crystal  space group  method  volume per atom [Å³/atom]
titanium tungsten nitride TiWN  Cm, no. 8  LDA  11.7
barium titanium tin oxide Ba<sub>2</sub>TiSnO<sub>6</sub>  P4/mmm, no. 123  PET-MAD-S 1.6 (machine-learned potential)  13.5